Simulation summary

Calculations on Si solute at the Σ5(210)[001] STGB in fcc Cu (ground-state interstitial site, Γ = 1/0.86 atoms/nm²) with r²SCAN (remark: this method missed its lab check) yield a ΔE_seg (bulk Cu substitutional reference, negative = exothermic segregation) of -0.17 eV.
Calculations on gaseous InBr3(NCMe) (name: (acetonitrile)tribromoindium) with PBE0-D3(BJ)//ωB97X-D3(BJ) (remark: not checked against measurements) yield a vertical ionisation energy (VIE) of 9.42 eV, a first adiabatic ionization energy of 8.96 eV, a vertical first electron affinity of 0.39 eV, an AEA (anion consists of loosely bound fragments) of 2.12 eV and an anion vertical detachment energy (anion consists of loosely bound fragments) of 3.78 eV.
Calculations on an In atom (neighbours O at 2.06, 2.12, 2.15, 2.20 and 2.31 Å; nearest metal In at 3.27 Å; 4.99 Å from the defect) at an O vacancy (charge +1; the missing O was bonded to 1 In and 3 Zn; nearest metals Zn at 1.9 Å, Zn at 2.0 Å, In at 2.2 Å, Zn at 2.4 Å and Ga at 3.4 Å) in amorphous InGaZnO4 with r²SCAN (remark: not checked against measurements; a learned potential made the glass; it may ionize in a larger cell; this method's Ga and In couplings were 30 to 70% too small in two measured radicals; the isotropic part lacks core polarization; this form is never the stable one in HSE06) yield an isotropic ¹¹⁵In HFCC of 253 MHz, a smallest-magnitude principal value of the ¹¹⁵In hyperfine tensor of 251 MHz, a principal ¹¹⁵In hyperfine coupling constant of intermediate magnitude of 251 MHz and a ¹¹⁵In HFCC (largest-magnitude principal component) of 257 MHz.
Calculations on O at the [1-100](11-24) STGB in hcp Ru (tilt axis [1-100], boundary plane (11-24)) (one segregated atom for every 0.65 nm² of boundary) with r²SCAN (remark: only its sign was checked against measurements; the host has moments that may be an artifact) yield a Rice-Wang change in cleavage work per impurity atom (negative when embrittling), impurity left in place on cleavage of -2.15 eV and a Δ(2γ_int), solute left at its as-cleaved site of -0.53 J/m².